Bi2WO6 (C2/m), neutral O vacancy by r²SCAN → total magnetic moment change ΔM upon vacancy formation 0.00 μB
Fe-Co-Al compound Fe2Co3Al (P-3m1, trigonal), dilute solid solution of copper by r²SCAN → enthalpy of solution of Cu 0.54 eV, ΔH_sol(Cu) at saturation 0.57 eV, Cu impurity relaxation volume Ω_rel 2.6 Å³, heat of solution at saturation minus that from the element 0.03 eV
indium(I) tetrafluoroborate (Pnma, orthorhombic), (100)-oriented surface by r2SCAN+rVV10 (remark: perhaps lowered by a distortion) → γ_surf 0.20 J m⁻²
Er-Pt compound ErPt (P63/mmc, hexagonal) by r²SCAN (remark: 4f moments left out) → magnetic moment 0.00 μB per atom
zinc blende magnesium monosulfide by r2SCANh → magnetic moment 0.00 μB per atom
calcium monotelluride (P63/mmc, hexagonal) by r2SCAN+rVV10 → bulk modulus K 32 GPa [experiment: CaTe (NaCl type, Fm-3m): bulk modulus = 42 GPa (mean cation polyhedral modulus, equals crystal's by symmetry)]
iron rhodium platinum boride (Fe4RhPt4B) (P1, triclinic) by r²SCAN → magnetic moment 1.36 μB per atom
lithium indium nitride (Li3In17N18) (Cm, monoclinic) by r2SCANh → calculated minimum direct energy gap 0.79 eV, crystal density 6.64 g/cm³, E_hull (compound itself excluded from the hull) 21 meV atom⁻¹
CsErS2 (R-3m), (10-11) surface by r²SCAN → γ_surf 0.46 J m⁻²
erbium rhodium silicide (Er2RhSi3) (Fmmm, orthorhombic), neutral erbium vacancy defect (VEr), Er-rich growth conditions by r2SCAN+rVV10 → formation energy 4.97 eV
Mg11GaSe4S8 (P1, triclinic) by r2SCANh → magnetic moment 0.00 μB per atom
lithium zinc nitride (Li13Zn11N12) (P1, triclinic) by r²SCAN → formation energy -0.39 eV per atom
Mg2In3As3Te2 (Imm2, orthorhombic) by r2SCAN+rVV10 → volume per atom 30.1 Å3/atom
Er2RuSn2SiTe (P4/nmm, tetragonal) by r²SCAN → crystal density 8.32 g/cm³, E_hull (compound itself excluded from the hull) 78 meV atom⁻¹, Fermi-level density of states 0.37 per eV per atom
dreyerite (bismuth vanadium tetraoxide) by the study of doping limits (r2SCAN, against HSE06's band edges) → n-type doping limit below the CBM 0.29 eV
W3PoTe12O48 (P-1, triclinic), temperature: 300, carriers: electrons, doping: 19 by r²SCAN → calculated band gap of the band structure used 2.63 eV
yttrium ruthenium telluride (Y6RuTe2) (P-62m, hexagonal) by r2SCAN+rVV10 → shear modulus 28 GPa, Young's modulus (Y) 74 GPa
Al3Mo8N16 (P2/m) by r²SCAN → calculated band-gap energy 0.00 eV
Li4ScCr3Si4O16 (P2, monoclinic) by r2SCAN+U → crystal density 3.87 g/cm³, E_hull (compound itself excluded from the hull) 47 meV atom⁻¹
Ba2As7Br (P21/m, monoclinic) by r²SCAN → r2SCAN high-frequency relative permittivity 7.09
barium iridium oxide (Ba2Ir3O10) (C2/m, monoclinic) by r²SCAN → max. atomic moment 0.83 μB, saturation magnetisation μ_0M_s 0.00 T, absolute DOS spin polarization at EF 0.00 %
TlBi8In2RhTa4O28 (P1, triclinic) by HSE → calculated band-gap energy 3.18 eV
Pt-Ag-Au compound Pt4AgAu (P3m1, trigonal) by r²SCAN → formation energy 0.00 eV per atom
indium niobium molybdenum oxide (In15NbMo8O48) (Cmm2, orthorhombic) by r2SCANh → volume per atom 12.1 Å3/atom